First-principles data

Calculations on MgSe in R3m with PET-OMAD-S (machine-learned potential) yield an elastic stiffness coefficient c44 of 9.51 GPa, a VRH Poisson's ratio of 0.394, a longitudinal sound velocity v_l (polycrystalline) of 4.277 km s⁻¹, an isotropic aggregate V_S of 1.791 km s⁻¹ and a Debye temperature from elastic constants of 203.1 K. With DFT-PBEsol, we obtain for ordered Sc0.875Al0.125N in P4/mmm an elastic stiffness coefficient c44 of 174.4 GPa, a VRH Poisson's ratio of 0.192, a longitudinal sound velocity v_l (polycrystalline) of 10.02 km s⁻¹, an isotropic aggregate V_S of 6.189 km s⁻¹ and a Debye temperature from elastic constants of 918.1 K. Calculations on ordered PtS1.75Te0.25 in R3m with PET-MAD-S 1.6 (machine-learned potential) yield an elastic stiffness coefficient c44 of 24.17 GPa, a VRH Poisson's ratio of 0.303, a longitudinal sound velocity v_l (polycrystalline) of 3.338 km s⁻¹, an isotropic aggregate V_S of 1.775 km s⁻¹ and a Debye temperature from elastic constants of 212.0 K. With DFT-PBEsol, we obtain for CuBS2 in I-42d an elastic stiffness coefficient c44 of 84.31 GPa, a VRH Poisson's ratio of 0.276, a longitudinal sound velocity v_l (polycrystalline) of 7.218 km s⁻¹, an isotropic aggregate V_S of 4.018 km s⁻¹ and a Debye temperature from elastic constants of 555.6 K. With DFT-PBEsol, we obtain for the Ca-La-Au-In compound CaLaAuIn in F-43m an elastic stiffness coefficient c44 of 28.76 GPa, a directionally averaged bare plasma frequency of 4.612 eV, a direction-averaged resistivity scaling figure of merit (ρ_0λ) of 13.27 10⁻¹⁶ Ω m², a VRH Poisson's ratio of 0.347, a longitudinal sound velocity v_l (polycrystalline) of 3.276 km s⁻¹ and an isotropic aggregate V_S of 1.587 km s⁻¹. Calculations on Al2InP2N in P3m1 with PET-OMAD-S (machine-learned potential) yield an elastic stiffness coefficient c44 of 34.36 GPa, a VRH Poisson's ratio of 0.304, an empirical-model Hv of 6.351 GPa, a longitudinal sound velocity v_l (polycrystalline) of 6.395 km s⁻¹, an isotropic aggregate V_S of 3.395 km s⁻¹ and a Debye temperature from elastic constants of 426.6 K. With PET-MAD-S 1.6 (machine-learned potential), we obtain for SbGa3N2As2 in P3m1 (remark: doubtful: this method may have relaxed the cell to another structure than the given one) an elastic stiffness coefficient c44 of 13.02 GPa. Calculations on ordered Hf1.5Ti0.5Rh in P4mm with PET-OMAD-S (machine-learned potential) yield an elastic stiffness coefficient c44 of 72.45 GPa, a VRH Poisson's ratio of 0.328, a longitudinal sound velocity v_l (polycrystalline) of 4.187 km s⁻¹, an isotropic aggregate V_S of 2.120 km s⁻¹ and a Debye temperature from elastic constants of 273.2 K. Calculations on ScZrRuCo in P4mm with PET-OMat-S (machine-learned potential) yield an elastic stiffness coefficient c44 of 50.10 GPa, a VRH Poisson's ratio of 0.297, a longitudinal sound velocity v_l (polycrystalline) of 5.493 km s⁻¹, an isotropic aggregate V_S of 2.950 km s⁻¹ and a Debye temperature from elastic constants of 385.5 K. Calculations on Ti5MoSi2 in P-4m2 with PET-MAD-S 1.6 (machine-learned potential) yield an elastic stiffness coefficient c44 of 66.78 GPa, a VRH Poisson's ratio of 0.281, a longitudinal sound velocity v_l (polycrystalline) of 6.570 km s⁻¹, an isotropic aggregate V_S of 3.625 km s⁻¹ and a Debye temperature from elastic constants of 486.9 K. Calculations on cesium sodium antimonide (CsNa2Sb) in Fm-3m with AM05 yield an elastic stiffness coefficient c44 of 5.91 GPa, a VRH Poisson's ratio of 0.295, a longitudinal sound velocity v_l (polycrystalline) of 2.731 km s⁻¹, an isotropic aggregate V_S of 1.472 km s⁻¹ and a Debye temperature from elastic constants of 153.2 K. Calculations on yttrium hafnium germanide (YHfGe) in P4/nmm with PET-OMAD-S (machine-learned potential) yield an elastic stiffness coefficient c44 of 45.88 GPa, a VRH Poisson's ratio of 0.270, a longitudinal sound velocity v_l (polycrystalline) of 4.158 km s⁻¹, an isotropic aggregate V_S of 2.334 km s⁻¹ and a Debye temperature from elastic constants of 275.7 K. Calculations on the W-Rh compound W4Rh in I4/m with SevenNet-l3i5 (machine-learned potential) yield an elastic stiffness coefficient c44 of 119.3 GPa, a VRH Poisson's ratio of 0.370, a longitudinal sound velocity v_l (polycrystalline) of 4.686 km s⁻¹, an isotropic aggregate V_S of 2.128 km s⁻¹ and a Debye temperature from elastic constants of 283.3 K. With MACE-MPA-0 (machine-learned potential), we obtain for the Zr-Pt-Cu-Al compound Zr3PtCu2Al3 in P-62m an elastic stiffness coefficient c44 of 74.62 GPa, a VRH Poisson's ratio of 0.295, a longitudinal sound velocity v_l (polycrystalline) of 5.093 km s⁻¹, an isotropic aggregate V_S of 2.747 km s⁻¹ and a Debye temperature from elastic constants of 353.2 K. Calculations on CdHgZn2Se4 in P3m1 with PET-OMAD-S (machine-learned potential) yield an elastic stiffness coefficient c44 of 17.06 GPa, a VRH Poisson's ratio of 0.344, a longitudinal sound velocity v_l (polycrystalline) of 3.598 km s⁻¹, an isotropic aggregate V_S of 1.752 km s⁻¹ and a Debye temperature from elastic constants of 199.6 K. With Stillinger-Weber (force field), we obtain for ordered Cd0.5Zn0.5Se0.75Te0.25 in R3m an elastic stiffness coefficient c44 of 28.69 GPa, a VRH Poisson's ratio of 0.285, a longitudinal sound velocity v_l (polycrystalline) of 4.279 km s⁻¹, an isotropic aggregate V_S of 2.345 km s⁻¹ and a Debye temperature from elastic constants of 260.9 K.